Within DFT-r2SCAN, Te diffusion in bulk fcc Ag (remark: this method missed its lab check) is found to have an Ea (diffusion, incl. any defect formation) of 1.19 eV.

arsenic diffusion in bulk face-centered cubic copper was studied in RPBE (remark: the same calculation in r2SCAN missed its lab check), where its Ea (diffusion, incl. any defect formation) equals 1.43 eV.

grain boundary diffusion of H along the Σ5 (310)[001] symmetric tilt grain boundary in fcc Rh was studied in DFT-PBEsol (remark: the same calculation in r2SCAN missed its lab check), where its Ea along [001], with any defect formation energy included equals 0.18 eV, its Ea along [1-30], with any defect formation energy included equals 0.11 eV, its change in diffusion activation energy from bulk to boundary (direction of lowest activation energy) equals -0.38 eV and its Qgb − Qv + E_seg (minimum over directions, E_seg < 0 for segregation) equals -0.73 eV.

N diffusion in bulk bcc Mo was studied in DFT-PBEsol (remark: the same calculation in r2SCAN missed its lab check), where its Ea (diffusion, incl. any defect formation) equals 0.79 eV.

Within RPBE, H diffusion in bulk hcp Ru (remark: the same calculation in r2SCAN missed its lab check) is found to have an Ea (diffusion, incl. any defect formation) of 0.49 eV.

Al self-diffusion along the Σ5 (001) twist grain boundary in fcc Al was studied in DFT-r2SCAN (remark: this method missed its lab check), where its Ea along [310], with any defect formation energy included equals 0.69 eV, its Ea along [-130], with any defect formation energy included equals 0.72 eV and its change in diffusion activation energy from bulk to boundary (direction of lowest activation energy) equals -0.82 eV.

W self-diffusion along the Σ19 (116)[1-10] symmetric tilt grain boundary in bcc W was studied in DFT-r2SCAN (remark: this method missed its lab check), where its Ea along [1-10], with any defect formation energy included equals 1.79 eV and its Ea along [33-1], with any defect formation energy included equals 2.60 eV.

Cu diffusion along the Σ7(321)[-111] STGB in fcc Au was studied in DFT-PBEsol (remark: the same calculation in r2SCAN missed its lab check), where its Ea along [-111], with any defect formation energy included equals 0.90 eV and its Ea along [1-45], with any defect formation energy included equals 0.97 eV.

Ir self-diffusion along the Σ3 (112)[1-10] symmetric tilt grain boundary in fcc Ir was studied in DFT-PBEsol (remark: the same calculation in r2SCAN missed its lab check), where its Ea along [1-10], with any defect formation energy included equals 3.34 eV, its Ea along [11-1], with any defect formation energy included equals 2.92 eV and its change in diffusion activation energy from bulk to boundary (direction of lowest activation energy) equals -1.79 eV.